Simulation summary

Task: estimate the SevenNet-0 (machine-learned potential) result for Ti2CuNiAl10 (space group Pm).
Answer: bulk modulus 72 GPa

Task: estimate the r²SCAN result for neutral antisite Ga on the Sc sublattice in MgScCu<sub>2</sub>Ga<sub>2</sub> (space group P-3m1) (36-atom cell, from the pure elements).
Answer: formation energy 2.33 eV

Task: estimate the OFR2 result for Zr3Ti5PN7 (space group C2) (far pair) (remark: doubtful: it includes the strain energy of another functional's geometry).
Answer: interaction energy of the pair (negative for attraction) -0.371 eV

Task: estimate the GGA-PBEsol result for KNaMg<sub>2</sub>Bi<sub>2</sub> (space group P4mm).
Answer: bulk modulus 23 GPa